Compound, Space group, Theory, X-ray linear dichroism (XLD) at the boron K edge [Mb]
MgLiBN₂, I-4m2, BSE on r2SCAN, 21.20